First-principles data

monoclinic Mg₂Y₆C (space group No. 12)
functional: HSE
density of states within about 0.2 eV of the Fermi level: 0.365 states/eV per atom

Y₃Zn₂Ga, slab cut parallel to the (110) plane, roughly 8 Å in thickness, outermost Ga sites occupied by Al
functional: r²SCAN
density of states within about 0.2 eV of the Fermi level: 0.721 states/eV per atom

rhombohedral SrCa₂Mg₂Ga₂ (space group No. 166), (112̄0) surface, 12.1 Å thick layer
functional: GGA-PBEsol
density of states within about 0.2 eV of the Fermi level: 0.681 states/eV per atom

rhombohedral Y₄Ru₂Ag (space group No. 166), (0001) surface, 7.7 Å thick layer
functional: vdW-DF3-opt2
density of states within about 0.2 eV of the Fermi level: 0.585 states/eV per atom

tetragonal Hf₂Zr₂NbN₅ (space group No. 107), (110) surface, 9.0 Å thick layer
functional: GGA-PBEsol
density of states within about 0.2 eV of the Fermi level: 0.310 states/eV per atom

Fe₆Co₅Ni, slab cut parallel to the (101̄0) plane, ~10 Å slab cut parallel to the {211} planes of the cubic parent structure
functional: BEEF-vdW
density of states within about 0.2 eV of the Fermi level: 0.854 states/eV per atom
spin polarisation near the Fermi level: -65.79 %
largest spin moment on one atom: 2.907 μB

SrRh₂Zn, slab cut parallel to the (112̄0) plane, approximately 11 Å thick, indexed in the ordered unit cell, with Ir on the outermost Rh sites
functional: HISS
density of states within about 0.2 eV of the Fermi level: 0.438 states/eV per atom

tetragonal YNbSn (space group No. 129), (100) surface, 4.2 Å thick layer
functional: r²SCAN
remark: doubtful
density of states within about 0.2 eV of the Fermi level: 1.261 states/eV per atom

rhombohedral Ba₂AuCu (space group No. 160), (112̄0) surface, 11.4 Å thick layer
functional: HSE
density of states within about 0.2 eV of the Fermi level: 0.514 states/eV per atom

hexagonal TiAg₂ (space group No. 191), (101̄1) surface, 11.1 Å thick layer
functional: GGA-PBEsol
density of states within about 0.2 eV of the Fermi level: 0.944 states/eV per atom

tetragonal NbCrN (space group No. 129), (101) surface, 8.3 Å thick layer
functional: r2SCAN+rVV10
density of states within about 0.2 eV of the Fermi level: 0.630 states/eV per atom

MgIrAgIn (space group F-43m)
functional: HSE
density of states within about 0.2 eV of the Fermi level: 0.337 states/eV per atom
mean Fermi velocity: 9.578 10⁵ m/s